Simulation summary

When the (110) surface of ruthenia (RuO2) in Pa-3 (5.1 Å thick film) is calculated with PBE, the density of states within about 0.2 eV of the Fermi level is 0.614 states/eV per atom.
When B20 manganese silicide in P213 is calculated with PBE, the density of states within about 0.2 eV of the Fermi level is 0.617 states/eV per atom, the spin polarisation near the Fermi level is -52.18 % and the largest spin moment on one atom is 0.997 μB. In experiments on it, the ordered moment is 0.4 μB (B20, for Mn, approximate, helical ordered state).
We ran PBE on the FeCo2Se4 (001) surface in C2/m (16.1 Å thick film) and found that its density of states within about 0.2 eV of the Fermi level is 0.780 states/eV per atom, its spin polarisation near the Fermi level is -17.52 % and its largest spin moment on one atom is 2.352 μB.
We ran PBE+rVV10L on the (10-10) surface of zirconium(III) nitride (ZrN) in P63/mmc (5.5 Å thick film) and found that its density of states within about 0.2 eV of the Fermi level is 0.309 states/eV per atom.
We ran MS2 on the TiSi2-type titanium digermanide (100) surface (6.3 Å thick film) and found that its density of states within about 0.2 eV of the Fermi level is 0.819 states/eV per atom.
When the (010) surface of HfWO4 in Pmmm (3.4 Å film) is calculated with PBE, the density of states within about 0.2 eV of the Fermi level is 0.488 states/eV per atom.
When TiMo2 in Fmmm is calculated with LDA, the density of states within about 0.2 eV of the Fermi level is 1.051 states/eV per atom and the mean Fermi velocity is 4.531 10⁵ m/s.
When the AuSn2 (001) surface in I4/mmm (12.9 Å thick film) is calculated with LDA, the density of states within about 0.2 eV of the Fermi level is 0.377 states/eV per atom.
We ran PBEsol on the ordered WGe0.5Si1.5 (010) surface in Amm2 (6.9 Å thick film) (remark: doubtful) and found that its density of states within about 0.2 eV of the Fermi level is 0.645 states/eV per atom.
We ran PBE on the (100) surface of iron dichloride (FeCl2) in P42/mnm (14.9 Å thick film) (remark: not the ground state; doubtful) and found that its density of states within about 0.2 eV of the Fermi level is 1.025 states/eV per atom.
When wolfram (W) is calculated with PBEsol, the density of states within about 0.2 eV of the Fermi level is 0.460 states/eV per atom and the mean Fermi velocity is 8.250 10⁵ m/s.
We ran PBE on the (100) surface of Si3CGe2 in I-4m2 (7.3 Å film) and found that its density of states within about 0.2 eV of the Fermi level is 0.250 states/eV per atom.
When the rock salt lanthanum monoselenide (001) surface in Fm-3m (12.2 Å thick film) is calculated with BLYP, the density of states within about 0.2 eV of the Fermi level is 0.695 states/eV per atom.
When the (100) surface of MgHg2 in I4/mmm (9.5 Å film) is calculated with PBE (remark: doubtful), the density of states within about 0.2 eV of the Fermi level is 0.315 states/eV per atom.
When CrSeTe in P3m1 is calculated with vdW-DF-cx, the density of states within about 0.2 eV of the Fermi level is 0.510 states/eV per atom, the mean Fermi velocity is 4.482 10⁵ m/s, the spin polarisation near the Fermi level is 52.93 % and the largest spin moment on one atom is 2.609 μB.
We ran LDA on the (001) surface of manganese monoselenide (MnSe) in Fm-3m (10.2 Å thick film) and found that its density of states within about 0.2 eV of the Fermi level is 0.833 states/eV per atom, its spin polarisation near the Fermi level is -33.42 % and its largest spin moment on one atom is 3.693 μB.